Fr₂PdBr₆ (Fm-3m, No. 225), (111) facet, 6.2 Å film / DFT-r2SCAN / surface energy 0.09 J/m²
CoAg3Zn4 (P4/mmm), (110) surface, 6.0 Å film / MACE-MPA-0 (machine-learned potential) / surface energy 0.99 J/m²
Ba2Pd6AlSb (R-3m), (11-20) surface, 13.7 Å film / DFT-PBEsol (remark: doubtful: the cells may differ in a second way, such as a distortion that only some of them made, so their differences needn't come from the stated change) / surface energy 0.90 J/m²
BaAg₂In₂ (P4/nmm, No. 129), (100) facet, 7.2 Å film / DFT-r2SCAN (remark: doubtful: the cells may differ in a second way, such as a distortion that only some of them made, so their differences needn't come from the stated change) / surface energy 0.68 J/m²
LaFeAl4 (Pmma), (001) surface, 6.9 Å film / DFT-HSE06 (remark: doubtful: it includes the strain energy of another functional's geometry) / surface energy 0.74 J/m²
Al₂Se₃ (aluminium selenide) (Imm2, No. 44), (110) facet, 7.3 Å film / DFT-r2SCAN / surface energy 0.46 J/m²
Sc₃IrGa₅ (P-62m, No. 189), (10-10) facet, 5.7 Å film / DFT-r2SCAN / surface energy 1.61 J/m²
NiSn₃ (P6₃/m, No. 176), (0001) facet, 7.9 Å film / DFT-HSE06 (remark: doubtful: it includes the strain energy of another functional's geometry) / surface energy 0.59 J/m²
Sc₆PAs₅ (C2/m, No. 12), (010) facet, 11.4 Å film / HISS (remark: doubtful: it includes the strain energy of another functional's geometry) / surface energy 1.50 J/m²
Ga₂GeO₅ (Cmcm, No. 63), (010) facet, 9.8 Å film / DFT-PBEsol / surface energy 1.09 J/m²
Cd₃Zn₂S₃Se₂ (Imm2, No. 44), (100) facet, 6.0 Å film / PET-MAD-S 1.6 (machine-learned potential) / surface energy 0.47 J/m²
ZnBi₂O₆ (P-31m, No. 162), (10-11) facet, 9.7 Å film / DFT-r2SCAN / surface energy 0.71 J/m²